Simulation summary

With r²SCAN, we obtain for a (010)-oriented LaO₂ surface [Amm2] (3.7 Å thick film) a mean distance to the nearest neighbour of 1.987 Å, a distance between the film's outermost nuclei of 3.172 Å and a shortest distance between two atoms of 1.475 Å.
With r²SCAN, we obtain for the neutral platinum vacancy (V_Pt) (site 1 of 3) in Sr₂CaPt₄Ga₃ [P4̄m2] (supercell size: 30 atoms, reference: pure elements) a defect formation energy of 1.6 eV.
Calculations on Sr₅CaSeTe₅ [Cm] with r²SCAN (remark: doubtful) yield a mean electron mass of 0.37 m_e.
With r2SCAN+D3(BJ)-ATM, we obtain for a carbon dopant on an oxygen site (C_O) (site 3 of 3) in thortveitite-type In₂Si₂O₇ (substituted fraction x = 1/28) (remark: doubtful: the cell isn't fully relaxed) a net spin moment of the cell of 2 μB and a largest spin moment on one atom of 0.957 μB.
Calculations on PbAtI [Cm] with rVV10 yield a bulk modulus of 17 GPa.
With r²SCAN, we obtain for a ruthenium dopant on a cobalt site (Ru_Co) (site 2 of 10) in Co₁₀NiCu [P3m1] (dopant: Ru, 3.33%) a density of states within about 0.4 eV of the Fermi level of 0.742 states/eV per atom, a spin polarisation near the Fermi level of -62.75 %, a net spin moment of the cell of 54.87 μB and a largest spin moment on one atom of 1.983 μB.
Calculations on a (100)-oriented Nb₂Rh₅Pt₅ surface [C2/m] (15.6 Å thick film) with PBEsol yield a work function of 4.7 eV.
With HSE06, we obtain for a (112̄0)-oriented ordered Na₀.₅Li₀.₅O surface [P6₃/mmc] (4.9 Å thick film) a mean distance to the nearest neighbour of 1.775 Å, a distance between the film's outermost nuclei of 3.360 Å and a shortest distance between two atoms of 1.486 Å.
Calculations on a neutral lead-on-cadmium antisite defect (Pb_Cd) (next to 6 Te) in Pb₆Cd₂SeTe₇ [Pm] (supercell size: 32 atoms, reference: pure elements) with SevenNet-l3i5 (machine-learned potential) yield a defect formation energy of -0.1 eV.
Calculations on a (0001)-oriented Au₂Sn₃ surface [P6₃/mmc] (13.1 Å thick film) with r²SCAN yield a computed band gap of 0.0 eV.
Calculations on a thin film exposing the (110) face of ZrO₂ (thickness t ≈ 7 Å) with LDA yield an electron affinity of 2.6 eV.
Calculations on an oxygen dopant on a nitrogen site (O_N) in Hf₃Zr₃C₄N₂ [P3̄m1] (substituted fraction x = 1/6) with HSE06 yield a density of states within about 0.4 eV of the Fermi level of 0.157 states/eV per atom.
In the lab, Ca5As3 (P63/mcm) shows a = 8.43, c = 6.75 Å (Mn5Si3 type, X-ray diffraction). Calculations on Ca5As3 [P63/mcm] with r²SCAN yield a lattice constant a of 8.507 Å and a lattice constant c of 6.790 Å.
With HSE06, we obtain for a (101)-oriented Sc₃Ir₂Zn surface [P4/mmm] (12.1 Å thick film) a computed band gap of 0.0 eV.
With HSEsol, we obtain for Sc₈SiAs₃Te₄ [R3̄m] a density of states within about 0.4 eV of the Fermi level of 0.327 states/eV per atom.
Calculations on a tantalum dopant on a titanium site (Ta_Ti) in TiPt₂Cu [I4/mmm] (dopant: Ta, 20%) with r²SCAN yield a lattice constant a of 3.922 Å, a lattice constant c of 7.480 Å, a mean distance from the doped site to its 12 nearest neighbours of 2.738 Å and a change in volume per atom of 0.809 %.
With r²SCAN, we obtain for a (010)-oriented Ir₂NiCu₂Al₅ surface [Amm2] (8.3 Å thick film) a surface energy of 1.5 J/m2.
Calculations on a 2D sheet of VSe₂ with HSE06 yield an ionization energy of 6.1 eV.
With PBEsol, we obtain for a neutral La vacancy in LaZnSi [P63/mmc] (24-atom cell) a density of states within about 0.4 eV of the Fermi level of 0.555 states/eV per atom.
Calculations on Ti₃Pt₂NiGe₃ [Imm2] with r²SCAN yield a lattice constant a of 4.124 Å, a lattice constant b of 12.37 Å, a lattice constant c of 5.874 Å, a density of 8.980 g/cm³, a mean distance to the nearest neighbour of 2.484 Å and a shortest distance between two atoms of 2.452 Å.
Calculations on a (100)-oriented CaScSe₂ surface [P4/nmm] (6.0 Å thick film) with vdW-DF3-opt2 yield a work function of 3.3 eV.
With TASK, we obtain for the neutral magnesium vacancy (V_Mg) in MgY₂ZrO₆ [P2₁/c] (40-atom supercell) a net spin moment of the cell of 2 μB and a largest spin moment on one atom of 0.308 μB.
Calculations on the neutral platinum vacancy (V_Pt) (4-fold site) in Ca₂Pt₃PdAl₄ [P4̄m2] (supercell size: 40 atoms, reference: pure elements) with AM05 (remark: doubtful: it includes the strain energy of another functional's geometry) yield a defect formation energy of 2.2 eV.
Calculations on a (112̄0)-oriented CoPt₂Ni₂ surface [R3m] (7.9 Å thick film) with r²SCAN yield a work function of 4.7 eV.